First-principles data

## RbLiCrO4 (P31c, no. 159)
DFT-r2SCAN results
theoretical smallest direct gap: 3.086 eV

## BaSiCl6 (Fm-3m, no. 225)
DFT-PBEsol results
Poisson's ratio (Hill average): 0.361

## ZrPtS4 (P2/m, no. 10), uniaxial strain ε = -0.5% along [001]
evGW0@r2SCAN results
theoretical smallest direct gap: 1.956 eV

## Co3Sb (Pm-3m, no. 221)
DFT-r2SCAN results
elastic constant C44: 148.6 GPa
Poisson's ratio (Hill average): 0.250
longitudinal speed of sound in a polycrystal: 6.248 km/s
transverse speed of sound in a polycrystal: 3.608 km/s
elastic Debye temperature: 518.5 K

## Y4CNS2 (P2/m, no. 10), (001)-plane biaxial strain: +0.8%
DFT (LDA) results
density of states within about 0.2 eV of the Fermi level: 0.222 states/eV per atom

## CdZn5SSe5 (P3m1, no. 156), uniaxial strain ε = -2.4% along [11-20]
DFT-r2SCAN results
hole mass (harmonic mean over directions): 0.361 m_e
energy relative to the unstrained cell: 3.278 meV/atom
uniaxial stress, positive in tension: -1.829 GPa

## C2H2N2S2 (Pbca, no. 61)
GW (G0W0@r2SCAN) results
theoretical band gap: 5.14 eV

## Al4NPAs2 (P-4m2, no. 115)
TASK results
onset of strong absorption (10 per μm): 3.710 eV
reflectance at 589 nm: 21.96 %
refractive index at 589 nm: 2.764
extinction coefficient at 589 nm: 0.015
refractive index at 193 nm: 2.886
extinction coefficient at 193 nm: 2.796

## Ti2VW3 (P4/mmm, no. 123)
DFT-r2SCAN results
density of states within about 0.2 eV of the Fermi level: 1.339 states/eV per atom

## InSeS (C2/m)
HSE06+D3 results
volume: 23.2 Å³/atom

## V6CrRu (Cmmm, no. 65), at p = 5 GPa
DFT-r2SCAN results
volume: 12.7 Å³/atom

## MnNi2Al (P4/mmm, no. 123)
EV93 results
density of states within about 0.2 eV of the Fermi level: 0.398 states/eV per atom
mean Fermi velocity: 4.655 10⁵ m/s
spin polarisation near the Fermi level: -24.19 %
largest spin moment on one atom: 3.383 μB

## Zr2Pt2Te3Se5 (Pm, no. 6), uniaxial strain ε = +1.6% along [010]
r2SCAN+rVV10 results
volume: 25.8 Å³/atom

## CaFe7O12 (Im-3, no. 204)
DFT-r2SCAN results
remark: not the ground state; doubtful
reflectance at 589 nm: 16.18 %
refractive index at 589 nm: 1.987
extinction coefficient at 589 nm: 0.748
refractive index at 193 nm: 1.627
extinction coefficient at 193 nm: 1.164

## Hf3Pt5 (Pbam, no. 55)
DFT-r2SCAN results
remark: doubtful: the average over energy may be far from the value at the Fermi level itself, and can even change the other way
density of states within about 0.4 eV of the Fermi level: 0.445 states/eV per atom

## Y4Ag3Zn (P4/mmm, no. 123), (001)-plane biaxial strain: -2%
DFT-r2SCAN results
lattice constant a: 3.536 Å
lattice constant c: 14.78 Å
density: 6.692 g/cm³
mean distance to the nearest neighbour: 3.102 Å
shortest distance from Y to its first shell of neighbours: 3.070 Å
longest distance from Y to its first shell of neighbours: 3.736 Å

## Ti6InSn (Pmm2, no. 25)
DFT-PBEsol results
formation energy: -0.26 eV/atom

## VMoWReSe8 (Pmm2, no. 25)
HSEsol+SOC results
density of states within about 0.4 eV of the Fermi level: 0.293 states/eV per atom

## In5SbS4Te5 (P3m1, no. 156)
HSE06+D3(BJ) results
theoretical band gap: 0.00 eV

## LiZrPt2 (P4/mmm, no. 123)
DFT-PBEsol results
remark: without LO-TO splitting
highest zone-center phonon frequency: 495 cm-1

## Mg4SSe3 (Amm2), +3.6% biaxial strain in the (001) plane, other dimensions held
DFT-HSE06 results
mean electron effective mass: 0.22 m_e

## MgHg2ZnTe4 (P-4m2, no. 115), uniaxial strain ε = -0.5% along [001]
DFT-r2SCAN results
mean electron effective mass: 0.07 m_e

## Sr2SI2 (R-3m, no. 166)
PBEsol+D3(BJ) results
remark: without LO-TO splitting
highest zone-center phonon frequency: 225 cm-1

## Ga4P3As (I-42m, no. 121)
DFT-PBEsol results
theoretical band gap: 1.29 eV
experiment: GaP0.75As0.25 (alloy, F-43m): band gap = 2.12 eV (300 K, indirect, single-crystal epitaxial film, optical measurement)